DFT results

formula & system & theory & remark & log₁₀ of the desorption rate coefficient in s⁻¹ at 200 °C & log₁₀ of the desorption rate coefficient in s⁻¹ at 300 °C & log₁₀ of the desorption rate coefficient in s⁻¹ at 400 °C \\
\hline
Rh(100) with adsorbed cyclo-CH(CH$_2$CH$_3$)CH$_2$CH$_2$CH$_2$CH$_2$ & - & detailed balance with unit sticking on optB88-vdW//rev-vdW-DF2 & the same calculation in rev-vdW-DF2 missed its lab check on binding energies & 5.8 & 7.7 & 9.0 \\
Al(iPr-amd)Cl$_2$ adsorbed at the Al-terminated NiAl(100) surface & iPr-amd: N,N'-diisopropylacetamidinate & detailed balance with unit sticking on r²SCAN+rVV10//rev-vdW-DF2 & the same calculation in rev-vdW-DF2 missed its lab check on binding energies & -9.5 & -4.2 & -0.5 \\
N,N'-dimethylacetamidinate complex Al(Me-amd)(C$_2$H$_5$)$_2$ adsorbed on the Al-terminated (10-11) surface of Ni$_2$Al$_3$ & Me-amd: N,N'-dimethylacetamidinate & detailed balance with unit sticking on optB88-vdW//rev-vdW-DF2 & the same calculation in rev-vdW-DF2 missed its lab check on binding energies & -3.4 & 1.1 & 4.2 \\
SiHF$_3$ on Co/Si-terminated CoSi$_2$(110) & - & detailed balance with unit sticking on rev-vdW-DF2 & this method missed its lab check on binding energies & 13.3 & 13.5 & 13.6 \\
Al(N(CH3)2)3 adsorbed on Al/Cu-terminated η2-CuAl(001) (axes b < c < a) & - & detailed balance with unit sticking on RPBE//rev-vdW-DF2 & the same calculation in rev-vdW-DF2 missed its lab check on binding energies & 5.6 & 7.9 & 9.5 \\